Calculated properties

crystal	symmetry	system	theory	energy relative to the unstrained cell [meV/atom]	mean in-plane stress, positive in tension [GPa]
Al6Si5	R-3c	(0001) in-plane biaxial strain of -2.4%, no out-of-plane cell relaxation	MS-B86bl	13.82	-4.955